Calculated properties

Nb2TiC3 (Immm) by PET-OMat-S (machine-learned potential) (remark: without LO-TO splitting) → highest phonon wavenumber at q = 0 (without LO–TO splitting) 618 cm-1
trigonal strontium disilicide (No. 164) by PBEsol (remark: without LO-TO splitting) → highest phonon wavenumber at q = 0 (without LO–TO splitting) 417 cm-1
orthorhombic KLaC$_{2}$O$_{6}$ (No. 31) by SevenNet-0 (machine-learned potential) (remark: without LO-TO splitting) → highest phonon wavenumber at q = 0 (without LO–TO splitting) 1524 cm-1
rhombohedral CdHgSTe (No. 160) by PBEsol (remark: without LO-TO splitting) → highest phonon wavenumber at q = 0 (without LO–TO splitting) 259 cm-1
rhombohedral RuCuAl$_{4}$ (No. 166) by PET-OMat-S (machine-learned potential) (remark: without LO-TO splitting) → highest phonon wavenumber at q = 0 (without LO–TO splitting) 306 cm-1
trigonal TaNbC (No. 156) by MACE-MPA-0 (machine-learned potential) (remark: without LO-TO splitting) → highest phonon wavenumber at q = 0 (without LO–TO splitting) 560 cm-1
In2Al3P2As3 (R3m) by PET-OMat-S (machine-learned potential) (remark: without LO-TO splitting) → highest phonon wavenumber at q = 0 (without LO–TO splitting) 431 cm-1
Mo3CrN4 (P-3m1) by PBE (remark: doubtful; without LO-TO splitting) → highest phonon wavenumber at q = 0 (without LO–TO splitting) 596 cm-1